DFT results

Mg solute at the (11$\bar{2}$2)[1$\bar{1}$00] symmetrical tilt grain boundary in hcp Ru, 1 solute atom per 0.95 nm² by PBEsol (remark: the same calculation in r2SCAN missed its lab check) → segregation energy at the most stable site, relative to a substitutional site in bulk Ru (negative = favorable segregation) -0.50 eV